Task: estimate the rev-vdW-DF2 result for the point defect Sb(Se) (site 2 of 3) in TaW3S2Se6 (space group P-6m2) (16.7% Sb doping).
Answer: DOS near EF (about ±0.4 eV) 0.369 states/eV per atom

Task: estimate the PET-OMat-S (machine-learned potential) result for the neutral point defect V(Ga) (site 2 of 4) in Ga4Al3N5P2 (space group Cm) (28-atom supercell, elemental reference states).
Answer: E_f 5.44 eV